Simulation summary

Calculations on CaPtPb2O6 (Cmmm, #65) with DFT-r2SCAN (remark: without LO-TO splitting) yield an ω_max(Γ) of 611 cm⁻¹.

With SevenNet-0 (machine-learned potential), we obtain for Cd2Au3Si (R-3m) (on the lattice of Cd2Ni3Si) (remark: without LO-TO splitting) an ω_max(Γ) of 389 cm⁻¹.